Calculated properties

1. weberite-type Gd3NbO7 (C2221), +3% [010]/[100] shear strain: DFT-PBEsol average distance from each atom to its closest neighbor 2.099 Å, shortest Nb nearest-neighbour distance 1.900 Å, longest Nb–neighbour distance in the first coordination sphere 2.067 Å
2. tetragonal Al2Cu (I41/amd): r2SCAN-L ΔE_f -0.10 eV/atom [experimental value: Al2Cu (I4/mcm): formation enthalpy -9.75 kcal/mol, or -0.141 eV/atom (298 K)]
3. monoclinic Ta4ReTe10 (Cm), +2% (001) biaxial strain: DFT (LDA) density of states within about 0.4 eV of the Fermi energy 0.545 states/eV per atom
4. AgSn (R-3m): revTPSS computed energy gap 0.00 eV
5. hexagonal Mg3Y3PtAuAl (P-6): BEEF-vdW reflectance at 589 nm 64.77 %, index of refraction n for 589 nm light 2.091, imaginary part of the refractive index at 589 nm 3.767, index of refraction n for 193 nm light 0.945, imaginary part of the refractive index at 193 nm 1.845
6. KNaTl2Cl8 (I-4), -1% uniaxial strain along [100]: DD-r2SCANH computed energy gap 4.85 eV
7. orthorhombic CoNiSi2 (Pmc21), +0.5% (001) biaxial strain: DFT-r2SCAN longest Si–neighbour distance in the first coordination sphere 2.592 Å, lattice strain Δd/d_0 of the (001) planes -0.403 %
8. Ba2Ca2AsBiS (I4mm): HSE03 computed energy gap 0.87 eV
9. Mn3Co4Ga (P4/mmm): MACE-MPA-0 (machine-learned potential) mean atomic volume 11.9 Å³/atom
10. hexagonal Ti5Ge (P-62m): HISS computed energy gap 0.00 eV
11. cubic TaCo4Au (F-43m), ferromagnetic (001) sheets with alternating magnetization: DFT-HSE06 (remark: doubtful) net magnetic moment μ 0.02 μ_B/atom
12. orthorhombic HfZrMoTiO8 (P222): DFT-HSE06 unit cell dimension a 4.921 Å, cell parameter along the b axis 5.059 Å, c-axis length 5.066 Å, density 7.130 g/cm³, average distance from each atom to its closest neighbor 1.953 Å, shortest O nearest-neighbour distance 1.865 Å
13. Ta2MnFeIr2Al2 (P-4m2): DFT-r2SCAN compression modulus 244 GPa
14. hexagonal LiAgC2 (P-6m2): HSE06+BSE binding energy of the lowest Q = 0 exciton 0.446 eV, spectral position of the lowest-energy bright exciton 2.916 eV, BSE refractive index at 589 nm 2.440
15. orthorhombic Ti2TaMoS8 (Pmm2): r2SCAN+rVV10 ΔE_f -1.28 eV/atom
16. triclinic C26H8I2F14N2O4 (P-1): r2SCAN+D3(BJ) (remark: doubtful) directionally averaged hole effective mass (harmonic mean) 4.851 m0